Si(100)-(2×1), with one H on each dimer atom, etch step (*Si)2(*SiH)SiH + I(g) → (*Si)2(*SiH)Si• + HI(g) (I• taking H), 1.18 nm² cell by r2SCAN+rVV10 (remark: the gas has taken charge in one state, which semilocal DFT tends to put too low; the saddle covers only part of the step) -> ΔE_ZPE, adsorbed reactant to TS -0.04 eV
GaN, Sn(Ga)-Mn(Ga) associate, charge 0, spin 5/2, about C1 symmetry, nucleus: Sn with 4 N at 2.00 to 2.05 Å, part of the defect, 3.24 Å from the atom with the most spin by DD-PBE0 on HSE06 geometries -> Voronoi spin population of the atom 0.012 electrons
CdTe (F-43m) with As on 6.25% of the Te sites (9.0×10²⁰ cm⁻³), periodic array of neutral dopants, at the undoped r2SCAN+rVV10 lattice, no spin-orbit coupling by HSE06 on r2SCAN geometries (remark: this method missed its lab check) -> calculated E_g(doped) − E_g(undoped), taken between host-like band edges -0.123 eV
surface reaction HCOOH(ads) → HCOO(ads) + H(ads) on Rh(211) precovered with 1.7 ethylcyclopentadienyl groups per nm², 1.78 nm² cell by r2SCAN+rVV10//rev-vdW-DF2 (remark: not checked against measurements; the slab's lower magnetic state isn't used) -> ΔE of reaction with adsorbates at infinite separation -1.03 eV